GW (G0W0 from PBE) gives rock-salt CsF [Fm-3m] a calculated direct band gap of 8.557 eV. DFT (LDA) predicts that zinc-blende AlP [F-43m] has a V/N of 20.0 Å³/atom. PET-MAD-S 1.6 (machine-learned potential) predicts that hcp lanthanum metal ((101̄0) plane strained biaxially by -2.25%) has a strain energy per atom of 6.053 meV atom⁻¹ and a mean in-plane stress (negative in compression) of -1.120 GPa. SCAN gives Hf₂Ge [I4/mcm, No. 140] a D(E) averaged from about 0.2 eV below to about 0.2 eV above EF of 0.369 states/eV per atom. HSE06@PBE gives dolomite CaMgC₂O₆ ((0001) plane strained biaxially by -2%) a calculated direct band gap of 7.681 eV. SCAN predicts that Al3BP4 [P-43m] (remark: doubtful: it includes the strain energy of another functional's geometry) has a formation energy per atom of -0.52 eV/atom. DFT-PBEsol gives ScYAlN₃ [P3m1, No. 156] a formation energy per atom of -1.63 eV/atom. PBE0@PBE gives boron arsenate [I4̄, No. 82] (same cell size and shape as BPO₄) a calculated electronic band gap of 7.24 eV. DFT-PBEsol gives 2H-silver gallate a polycrystalline shear modulus in the Voigt-Reuss-Hill approximation of 49.31 GPa, a VRH-averaged elastic modulus E of 133.8 GPa, a second-order elastic constant C11 of 243.8 GPa, a second-order elastic constant C12 of 90.28 GPa and a second-order elastic constant C13 of 83.97 GPa. DFT (LDA) predicts that NiCuAl [P3m1] has a V/N of 11.7 Å³/atom. DFT-PBEsol gives nickeline (NiAs) [P63/mmc] (+2% biaxial strain in the (0001) plane, other dimensions held) an average nearest-neighbor distance ⟨dNN⟩ of 2.454 Å, a shortest Ni–neighbor distance in the first coordination shell of 2.454 Å and a maximum first-shell Ni–neighbour separation r_max of 2.470 Å. DFT-r2SCAN gives NbMoN [P3m1] a second-order elastic constant C13 of 243.2 GPa, a second-order elastic constant C33 of 405.3 GPa, a second-order elastic constant C44 of 73.19 GPa, an intraband plasma frequency ωp (isotropic average) of 6.740 eV, a free-carrier plasma energy in the ab plane of 6.440 eV and a Drude plasma frequency for light polarized along c of 7.304 eV.